compound & space group & case & method & remark & result \\
\hline
Cu2MgSiSe2S2 & C2, #5 & mobile electrons & HSE06 + spin-orbit coupling & - & thermoelectric power at 600 K and a carrier density of 1e+18 cm⁻³ -392 μV K⁻¹; thermoelectric power at 600 K and a carrier density of 1e+19 cm⁻³ -203 μV K⁻¹; thermoelectric power at 600 K and a carrier density of 1e+20 cm⁻³ -77 μV K⁻¹ \\
Hg2SnSe4 & I-4, #82 & - & r²SCAN+rVV10 and r²SCAN & - & maximum longitudinal piezoelectric coefficient e33* 0.47 C/m2; maximum longitudinal piezoelectric coefficient d33* 10.7 pC/N; maximum shear piezoelectric response d_shear 19.6 pC/N; abs(dh) 0.0 pC/N; largest longitudinal open-circuit electric field per unit uniaxial stress 67.2 mV m/N; max. coupling kt² 2.1 % \\
MgZn3O4 & Pmn2_1, #31 & - & r2SCAN & signs depend on the cell's orientation & r33 Pockels coefficient -3.42 pm/V; r13 Pockels coefficient 1.50 pm/V; r23 Pockels coefficient 1.50 pm/V; r42 Pockels coefficient 1.24 pm/V; r51 Pockels coefficient 1.23 pm/V \\
Ca2GaSbO6 & P2_1/c, #14 & - & r2SCAN & - & rms displacement of Sb along the a axis at 298 K 0.052 angstrom; square root of the b-axis mean-square displacement of Sb at 298 K 0.051 angstrom; u_rms of Sb along c at 298 K 0.051 angstrom; rms displacement of O along the a axis at 298 K 0.076 angstrom; square root of the b-axis mean-square displacement of O at 298 K 0.078 angstrom; u_rms of O along c at 298 K 0.077 angstrom \\
BiAlBr6 & P-1, #2 & - & r²SCAN+rVV10 & - & average self-force constant of Bi 114 N/m; average self-force constant of Al 206 N/m; average self-force constant of Br 74 N/m \\
cation-ordered orthorhombic ZnTiN2 & - & - & r2SCAN & - & highest polar longitudinal optical phonon frequency 821 cm⁻¹ \\
Ca3Bi2 & P-3m1, #164 & 300 K & r²SCAN+rVV10 & - & median free path of the heat carriers 31 nm; median group velocity of heat-carrying phonons 2.1 km/s; median τph (heat carriers) 14 ps \\
LaAl12O19 & P6_3mc, #186 & - & r2SCAN & - & nearest-neighbour Al–O distance 1.78 angstrom; nearest-neighbour La–O distance 2.72 angstrom \\
Na2MnTe2 & Ibam, #72 & - & r²SCAN+rVV10 & - & rms displacement of Na along the a axis at 298 K 0.182 angstrom; square root of the b-axis mean-square displacement of Na at 298 K 0.178 angstrom; u_rms of Na along c at 298 K 0.170 angstrom; rms displacement of Mn along the a axis at 298 K 0.131 angstrom; square root of the b-axis mean-square displacement of Mn at 298 K 0.144 angstrom; u_rms of Mn along c at 298 K 0.122 angstrom \\
SrMnTeO6 & P312, #149 & - & r²SCAN+U and HSE06 & signs depend on the cell's orientation & piezoelectric coefficient e14 -0.05 C/m2; piezoelectric coefficient e22 -0.29 C/m2 \\
La3LuBeS7 & P6_3, #173 & - & r2SCAN & without LO-TO splitting & top zone-centre optical mode 474 cm⁻¹ \\
lanarkite (Pb2O(SO4)) & - & - & r2SCAN & - & band center of the strongest IR absorption 1091 cm⁻¹; band strength A of the most intense IR absorption 1541 km/mol; total integrated IR intensity 6453 km/mol; highest polar longitudinal optical phonon frequency 1167 cm⁻¹ \\
Ba2Ag2ZnO2Se2 & Cmce & holes & r²SCAN + spin-orbit coupling & - & maximum S²σ/τ at 300 K for abs(S) ≥ 100 μV/K 4.7 ×10¹⁰ W/(m K² s) \\
SmRhZn & Pnma, #62 & - & r2SCAN & - & cell volume per atom 19.3 Å3/atom \\
BaSrAuSb & F-43m, #216 & mobile electrons & HSE06 + spin-orbit coupling & - & peak τ-scaled power factor σS²/τ at 300 K 23 ×10¹⁰ W/(m K² s); peak τ-scaled power factor σS²/τ at 600 K 72 ×10¹⁰ W/(m K² s); peak τ-scaled power factor σS²/τ at 900 K 120 ×10¹⁰ W/(m K² s) \\
RbHoO2 & R-3m, #166 & - & r2SCAN & - & root-mean-square displacement of Rb along one axis at 298 K 0.104 angstrom; root-mean-square displacement of Ho along one axis at 298 K 0.066 angstrom; root-mean-square displacement of O along one axis at 298 K 0.080 angstrom \\
double perovskite Ba2LuNbO6 & - & mobile electrons & HSE06 + spin-orbit coupling & - & thermoelectric power at 600 K and a carrier density of 1e+18 cm⁻³ -728 μV K⁻¹; thermoelectric power at 600 K and a carrier density of 1e+19 cm⁻³ -530 μV K⁻¹; thermoelectric power at 600 K and a carrier density of 1e+20 cm⁻³ -332 μV K⁻¹; thermoelectric power at 600 K and a carrier density of 1e+21 cm⁻³ -143 μV K⁻¹ \\
minrecordite (CaZn(CO3)2) & - & - & r2SCAN & - & u_rms of Ca along c at 298 K 0.086 angstrom; √⟨u_⊥c²⟩ of Ca at 298 K 0.093 angstrom; u_rms of Zn along c at 298 K 0.091 angstrom; √⟨u_⊥c²⟩ of Zn at 298 K 0.084 angstrom; u_rms of C along c at 298 K 0.088 angstrom; √⟨u_⊥c²⟩ of C at 298 K 0.079 angstrom \\
Ag3NbTe4 & P-43m, #215 & - & r²SCAN+rVV10 & - & E_hull 9 meV atom⁻¹; cohesive energy per atom 3.54 eV per atom; mass per unit volume 6.05 g cm⁻³; ΔHf (incl. SOC) -0.245 eV per atom \\
cubic AlN & F-43m, #216 & - & r2SCAN & - & specific isochoric heat capacity cv at T = 298 K 0.724 J g⁻¹ K⁻¹ \\
CuGaTeS & Cc, #9 & - & r²SCAN + spin-orbit coupling & The undoped crystal's own electrons and holes change the coefficient by 10 μV/K or more up to 10¹⁸ per cm³ at 900 K, and the second set's often at heavier doping and lower temperature too. Those values hang on the gap, and on giving electrons and holes the same relaxation time. r2SCAN usually makes a gap too narrow. HSE06 gives these bands a gap of 1.55 eV & intrinsic S(600 K) along the σ_max axis -557 μV K⁻¹; intrinsic S(900 K) along the σ_max axis -429 μV K⁻¹; zero-doping Seebeck coefficient at 600 K in the second most conductive principal direction -373 μV K⁻¹; zero-doping Seebeck coefficient at 900 K in the second most conductive principal direction -358 μV K⁻¹; 600 K undoped thermopower along the axis of third-highest σ -524 μV K⁻¹; 900 K undoped thermopower along the axis of third-highest σ -219 μV K⁻¹ \\
SrZrSi2O7 & P2_1/c, #14 & - & r2SCAN & - & average self-force constant of Sr 98 N/m; average self-force constant of Zr 381 N/m; average self-force constant of Si 744 N/m; average self-force constant of O 305 N/m \\
AgSeF5 & Cc & holes & HSE06 + spin-orbit coupling & The holes are so heavy that they may hop rather than move in bands, which the calculation assumes & thermoelectric power at 300 K and a carrier density of 1e+18 cm⁻³ 793 μV K⁻¹; thermoelectric power at 300 K and a carrier density of 1e+19 cm⁻³ 595 μV K⁻¹; thermoelectric power at 300 K and a carrier density of 1e+20 cm⁻³ 396 μV K⁻¹; thermoelectric power at 300 K and a carrier density of 1e+21 cm⁻³ 195 μV K⁻¹ \\
Mn2FeCr3O8 & R-3m, #166 & 600 K & r²SCAN+U & - & a-axis lattice thermal conductivity 11 W/m-K; κL,b 11 W/m-K; κ_lat (c axis) 11 W/m-K \\